compound, symmetry, method, remark, formation enthalpy [eV per atom]
CsLiCdF6, P312, GGA-PBEsol, -, -1.9
KPN2, Fd-3m, BLYP, doubtful: it includes the strain energy of another functional's geometry, -0.4
AlB4P5, R3m, WC, doubtful: it includes the strain energy of another functional's geometry, -0.3
AuCu4In, F-43m, GGA-PBEsol, -, 0.0
Zr4Sn2CN, P-3m1, optB88-vdW, -, -1.1
ScIr2Al3, P6/mmm, LAK, -, -0.9
ZrCu2Zn, Fm-3m, RPA@r2SCAN, -, -0.2
Nb2WB6, R-3m, RPA@r2SCAN, -, -0.5